Simulation summary

bare W(110), ordered monolayer of the amine C8H19N (R-NH2 → RNH2*, R = octyl), 4.72 molecules per nm², 1 per cell; optB88-vdW on rev-vdW-DF2 geometries (remark: this kind of calculation missed its lab check; such changes were mostly too negative; noisy by about 0.05 eV); work function change upon coating: -2.90 eV
pristine anatase TiO2(101), ordered monolayer of the thiol C11H24S (R-SH → RS* + H*, R = undecyl, H* on a surface anion), 2-molecule cell, 5.17 molecules/nm²; BEEF-vdW on rev-vdW-DF2 geometries (remark: this kind of calculation missed its lab check; such changes were mostly too negative; protons moved, so the layer isn't quite the equation's product); coating-induced vacuum level shift without band bending: -1.36 eV
bare Ru(0001) surface, ordered monolayer of the phosphonic acid C11H25O3P (R-PO(OH)2 → RPO3H* + ½ H2, R = undecyl), 2-molecule cell, 4.54 molecules/nm²; optB88-vdW on rev-vdW-DF2 geometries (remark: this kind of calculation missed its lab check; such changes were mostly too negative; noisy by about 0.05 eV); work function change upon coating: -2.57 eV
bare Cu(100) surface, ordered monolayer of the thiol C10H5F17S (R-SH → RS* + ½ H2, R = 1H,1H,2H,2H-perfluorodecyl), 1-molecule cell, 2.25 molecules/nm²; rev-vdW-DF2 (remark: this kind of calculation missed its lab check; without the metal adatoms that real thiolates bind; such changes were mostly too negative); work function change upon coating: -0.88 eV
bare Ag(111) surface, ordered monolayer of the thiol C12H26S (R-SH → RS* + ½ H2, R = dodecyl), 1-molecule cell, 4.63 molecules/nm²; rev-vdW-DF2 (remark: this kind of calculation missed its lab check; without the metal adatoms that real thiolates bind; such changes were mostly too negative); work function change upon coating: -0.58 eV
bare rutile SnO2(110), ordered monolayer of the thiol C4H10S (R-SH → RS* + H*, R = butyl, H* on a surface anion), 3.11 molecules per nm², 2 per cell; optB88-vdW on rev-vdW-DF2 geometries (remark: this kind of calculation missed its lab check; sensitive to the slab's thickness; such changes were mostly too negative); coating-induced vacuum level shift without band bending: -1.37 eV
clean (0001) facet of α-phase Al2O3, ordered monolayer of the phosphonic acid C2H7O3P (R-PO(OH)2 → RPO3H* + H*, R = ethyl, H* on a surface anion), 1-molecule cell, 2.56 molecules/nm²; rev-vdW-DF2 (remark: this kind of calculation missed its lab check; such changes were mostly too negative; protons moved, so the layer isn't quite the equation's product; includes a rearrangement of the surface); coating-induced vacuum level shift without band bending: -0.47 eV
(001) face of bare monoclinic HfO2, ordered monolayer of the amine C4H11N (R-NH2 → RNH2*, R = butyl), 1-molecule cell, 3.79 molecules/nm²; r²SCAN+rVV10 on rev-vdW-DF2 geometries (remark: this kind of calculation missed its lab check; such changes were mostly too negative); coating-induced vacuum level shift without band bending: -2.54 eV